Calculated properties

## lithium zirconium oxide (Li$_2$ZrO$_3$) (Cmmm, #65), (100) face, 8.4 Å thick film
DFT (PBEsol) results
electron affinity χ: 1.46 eV

## RuIr$_2$Co$_2$ intermetallic, (0001) surface slab, ~10 Å thick, indexed on the ordered crystal's axes, outermost Ir replaced by Rh
optB86b-vdW results
net magnetization: 0.79 μB per atom

## Cu$_4$Al$_3$ intermetallic (R$\bar{3}$, #148), neutral aluminum on the copper site (Al$_{\mathrm{Cu}}$) (next to 6 Al and 8 Cu), Cu-rich case, periodic cell with 28 atoms
DFT (r2SCAN) results
ΔE$_f$: 1.15 eV

## zirconium cobalt antimonide (Zr$_5$CoSb$_3$) (P6$_3$/mcm, #193), copper replacing cobalt (Cu$_{\mathrm{Co}}$), substituted fraction x = 1/4
DFT (r2SCAN) results
cell length a: 8.620 angstrom
unit-cell parameter c: 5.793 angstrom
mean distance between the dopant and its 8 nearest neighbours: 2.750 angstrom
change in cell volume per atom: 0.171 %

## InN (F-43m), Cr substituting for In, 1 in 16
DFT (PBEsol) results
remark: doubtful: the moment doesn't fit the electron count, so bands are partly filled on this k-mesh
total magnetic moment per cell: 2.037 μB
largest atomic spin magnetic moment: 1.592 μB

## hafnium tungsten nitride (HfW$_3$N$_2$) (P4mm, #99), neutral nitrogen vacancy (V$_{\mathrm{N}}$) (next to 4 Hf and 2 W), 24-atom supercell
DFT (r2SCAN) results
average nearest-neighbor outward relaxation at the defect site: -0.001 angstrom
max. displacement of host atoms: 0.027 angstrom

## hafnium titanium molybdenum silicide (Hf$_2$TiMoSi$_2$) (P2$_1$/m, #11)
DFT (PBEsol) results
volume: 16.5 Å^3/atom

## lead tin oxide (Pb$_3$SnO$_6$) (R$\bar{3}$, #148), indium replacing lead (In$_{\mathrm{Pb}}$) (site 1 of 2), 8.33% In-doped
DFT (r2SCAN) results
cell length a: 5.912 angstrom
unit-cell parameter c: 14.15 angstrom
mean distance between the dopant and its 6 nearest neighbours: 2.184 angstrom
change in cell volume per atom: -0.920 %